With r2SCAN, we obtain for Hf5MnZn4 (P4/mmm) an absorption of a small sphere in water (400 to 700 nm) of 12 μm²/μm³ and an absorption of a small sphere in water (700 to 1350 nm) of 3.9 μm²/μm³.
Calculations on C5H12BrNO (P21/m) with r²SCAN+rVV10 yield a hole mass (along c) of 2.9 m_e, a hole mass (along b) of 10 m_e and a hole mass (normal to the bc plane) of 23 m_e.
With r2SCAN, we obtain for MgTiPd2Ga2 (P-3m1) a permittivity at 633 nm (ε1) of -2.3 and a permittivity at 633 nm (ε2) of 21.
Calculations on CoNi2As4 (C2/m) with r2SCAN yield a states at the Fermi level per eV per atom of its element (Co 3d) of 0.63, a states at the Fermi level per eV per atom of its element (Ni 3d) of 0.38, a states at the Fermi level per eV per atom of its element (As 4s) of 0.031 and a states at the Fermi level per eV per atom of its element (As 4p) of 0.29.